First-principles data

DD-PBE0 on HSE06 geometries run on 4H-SiC, Ag at the Si position (Ag_Si), 4H polytype, charge 0, spin 3/2, on the hexagonal site of Si, about C3v symmetry, nucleus: C with 3 Si at 1.85 Å and 1 Ag at 2.15 Å, 2.15 Å from the atom with the most spin, mean of 4 alike finished: isotropic ¹³C hyperfine coupling a = 12.9 MHz, axial ¹³C hyperfine coupling b (A∥ = a + 2b) = 12.4 MHz, net spin on the atom (in its Voronoi cell) = 0.425 electrons
r2SCAN on HSE06 geometries run on C (space group Fd-3m, cubic), Mg-B pair (Mg_C–B_C), charge +1, spin 1, about C3v symmetry, nucleus: C with 4 C at 1.53 to 1.54 Å, 2.35 Å from the atom with the most spin, mean of 6 alike (remark: in a test radical the isotropic part was over 25% off the all-electron value) finished: isotropic ¹³C hyperfine coupling a = 12.5 MHz, axial ¹³C hyperfine coupling b (A∥ = a + 2b) = 2.64 MHz
DD-PBE0 on HSE06 geometries run on alpha-Al2O3 (space group R-3c, rhombohedral), Y-C pair (Y_Al–C_O), charge +1, spin 1/2, about C1 symmetry, nucleus: C with 1 O at 1.54 Å, 3 Al at 1.98 to 2.10 Å and 1 Y at 2.49 Å, part of the defect and with the most spin (remark: a lower, rearranged state exists) finished: isotropic ¹³C hyperfine coupling a = 78.1 MHz, axial ¹³C hyperfine coupling b (A∥ = a + 2b) = 71.8 MHz, net spin on the atom (in its Voronoi cell) = 0.710 electrons
r2SCAN on HSE06 geometries run on sinoite (Si2N2O), C-C pair (C_N–C_N), charge 0, spin 1, about C1 symmetry, nucleus: C with 3 Si at 1.81 to 1.82 Å, part of the defect and with the most spin (remark: in a test radical the isotropic part was over 25% off the all-electron value) finished: isotropic ¹³C hyperfine coupling a = 67.5 MHz, axial ¹³C hyperfine coupling b (A∥ = a + 2b) = 33.2 MHz